DFT results

compound  space group  case  theory  result
ZnPd3Se4  P-43n, No. 218  -  DFT-r2SCAN  average volume per atom 19.9 A^3/atom
AgCu3Pd2O6  Pmna  -  DFT-r2SCAN  shear modulus of elasticity 33 GPa; Young's modulus (Y) 92 GPa
ZnNiAl4O8  F-43m, No. 216  -  r²SCAN+U  density ρ 4.52 g/cm3; E_hull (compound itself excluded from the hull) 31 meV per atom
Zr3GaO(130) surface  Cmcm, No. 63  -  DFT-r2SCAN  surface formation energy 1.57 J/m²
LiNi4O5  C2/m  -  DFT-r2SCAN  density ρ 6.09 g/cm3; E_hull (compound itself excluded from the hull) 6 meV per atom
CoAl3O6  R3, No. 146  -  DD-r²SCANH  calculated band-gap energy 6.05 eV
Zr3Ag  Fm-3m, No. 225  -  r²SCAN+rVV10  bulk modulus B0 96 GPa
Dy3NiGe2  Pnma, No. 62  -  DFT-r2SCAN  density ρ 8.67 g/cm3; E_hull (compound itself excluded from the hull) -16 meV per atom; DOS(EF) 0.41 per eV per atom
CuScTe2  P3m1, No. 156  temperature: 300, mass of: Cu, mass: 107.9  Boltzmann equation in r²SCAN, with Cu's mass set to 107.9  average lattice thermal conductivity at 300 K (BTE, r2SCAN) with the atomic mass of one element changed 2.84 W/(m K); largest principal value of the r2SCAN BTE lattice thermal conductivity tensor at 300 K with the mass of one element artificially altered 3.05 W/(m K); lattice thermal conductivity along the least conductive direction at 300 K (BTE, r2SCAN, one element's atomic mass modified) 2.43 W/(m K); κL,max/κL,min at 300 K (r²SCAN, BTE, mass of one element modified) 1.26; r2SCAN BTE isotope-pure κph at T = 300 K, averaged over directions, with one element assigned a different mass 2.86 W/(m K); mean relative phonon linewidth at 300 K (BTE, r2SCAN, one element's mass changed) 3.66 %
Be2Mn2Al3Rh5Se16(001) surface  P2, No. 3  -  DFT-r2SCAN  surface formation energy 0.58 J/m²
TaNbMo2C2N2  Pmm2  -  DFT-r2SCAN  bulk modulus B0 351 GPa
Sc4B4CO  R3m, No. 160  -  phonons alone in r²SCAN, at 300 K  electron mean free path λ at 300 K (r2SCAN) 7.7 nm
ZnGaGeN3  C2221, No. 20  temperature: 300  Boltzmann equation in the hybrid HSE06  average lattice thermal conductivity at 300 K from the Boltzmann transport equation (HSE06) 73.93 W/(m K); HSE06-BTE phonon thermal conductivity at 300 K, minimised over all directions 70.10 W/(m K); ratio of largest to smallest principal lattice thermal conductivity at 300 K from the phonon Boltzmann equation at the HSE06 level 1.13; average phonon linewidth as a percentage of frequency at 300 K from a BTE calculation at the HSE06 level 0.44 %; wave-like tunneling fraction of κL at 300 K from the Boltzmann transport equation with HSE06 0.45 %
Si13C12N  R3  -  DFT-r2SCAN  magnetic moment per atom 0.00 μB/atom
PaAu2Sn  P63/mmc, No. 194  -  r²SCAN, with independent particles  imaginary refractive index k of the film at 193 nm 2.12; refractive index n of the film at 193 nm 1.56; absorber thickness for OD = 3 at λ = 193 nm 51 nm
Cs2AlTi2BO8  I-42d  (112) surface  DFT-r2SCAN  surface formation energy 0.70 J/m²
Hg2GeSiP4  I-4  -  DFT-HSE06  average volume per atom 21.7 A^3/atom
Mg2AlAsN4  I-4  temperature: 300  r²SCAN+rVV10  κL,c(300 K) from DFT (r2SCAN) + phonon BTE 64.88 W/(m K)
CdBeS2(102) surface  I-42d, No. 122  -  DFT-r2SCAN  surface formation energy 0.52 J/m²
SbS2  P-3m1, No. 164  -  rev-vdW-DF2  density ρ 4.40 g/cm3; E_hull (compound itself excluded from the hull) 120 meV per atom; DOS(EF) 0.58 per eV per atom
BaSnS3  Pnma, No. 62  temperature: 900, bands: hse06, carriers: holes, doping: 19  strained cells' stresses (r²SCAN)  P-wave modulus M as provided to AMSET 88 GPa
PdVO2  R-3m  -  DFT-r2SCAN  magnetic moment per atom 0.00 μB/atom
NaMnSe2  R-3m, No. 166  -  DFT-r2SCAN  average volume per atom 21.4 A^3/atom
HfNbBi2  P4mm, No. 99  -  r²SCAN+D4  shear modulus of elasticity 21 GPa; Young's modulus (Y) 54 GPa